Simulation summary

At the rSCAN level, Sn3S5Te (P31m) (remark: doubtful: it includes the strain energy of another functional's geometry) shows an energy of formation of -0.42 eV/atom.
At the DFT (r2SCAN) level, gamma''-NbNi3 shows a lowest optical phonon at the zone centre (negative if imaginary) of 180.8 cm⁻¹.
According to PET-OMAD-S (machine-learned potential), SrNiF6 (R-3m) (at 16 GPa) has a lowest optical phonon at the zone centre (negative if imaginary) of -109.2 cm⁻¹.
At the TM level, Ba2ScSnO6 (Fm-3m) shows an energy of formation of -2.72 eV/atom.